First-principles data

Cu₃NCl₂I (Pm); DFT-LDA; formation energy: -0.22 eV per atom
CaCu2In (P4/mmm); r²SCAN; formation energy: 0.00 eV per atom
TiV₃NiZn (I4/mmm); BEEF-vdW; formation energy: -0.05 eV per atom
In₂CS (P4̄m2); r²SCAN; formation energy: 0.03 eV per atom
ZrZn₃ (P6₃/mmc); MS2 (remark: doubtful: it includes the strain energy of another functional's geometry); formation energy: -0.32 eV per atom
chalcopyrite MgGeSb₂; r²SCAN+rVV10; formation energy: -0.11 eV per atom
HfZrNbTe₆ (P3m1); r²SCAN (remark: doubtful: it includes the strain energy of another functional's geometry); formation energy: -0.83 eV per atom
Ba₅S₄Se (C2/m); GGA-PBEsol; formation energy: -2.14 eV per atom
MgTlSbCl₆ (P312); DFT-LDA (remark: doubtful: it relaxed to a cell whose proportions differ from the given one's by over 8%); formation energy: -1.43 eV per atom
Cu₂HgPbTe₄ (I4̄2m); r²SCAN; formation energy: -0.16 eV per atom
Cs₂TeBr₄I₂ (C2/m); SCAN (remark: doubtful: it includes the strain energy of another functional's geometry); formation energy: -1.29 eV per atom
BaCa2Zn3O3S3 (R3); HSE; formation energy: -1.94 eV per atom
Y₆LuScO₂ (Fm3̄m); r²SCAN; formation energy: -1.19 eV per atom
Ba2ZnCd3Al2Si2 (C2); r²SCAN+D3(BJ); formation energy: -0.30 eV per atom
AgNi₂In (P6₃/mmc); DFT-LDA (remark: doubtful: it includes the strain energy of another functional's geometry); formation energy: 0.08 eV per atom
ScCa2BiO6 (R3); SevenNet-0 (machine-learned potential); formation energy: -2.47 eV per atom